Simulation summary

formula	symmetry	theory	ΔH_f [eV/atom]
Cd31NiSe32 (cadmium nickel selenide)	P-1	r2SCAN	-0.64
La7Pb3O2 (lanthanum lead oxide)	Cmmm	r2SCAN	-1.47